DFT results

Cu2Sb-type manganese aluminum germanide | DFT (PBEsol) | bulk modulus 137 GPa
Ti4MgO8 (001) [F-43m, No. 216], 4.2-Å-thick slab | r2SCAN meta-GGA | surface energy 0.78 J/m²
Pt3Co2Fe [Cm, No. 8] | PBEsol+DMFT | largest lasting moment of a d shell in the paramagnet 2.441 μB | largest instantaneous moment of a d shell 2.732 μB
SnY4Te4 (010) [C2/m, No. 12], 8.6-Å-thick slab | r2SCAN meta-GGA | calculated smallest direct gap 0.565 eV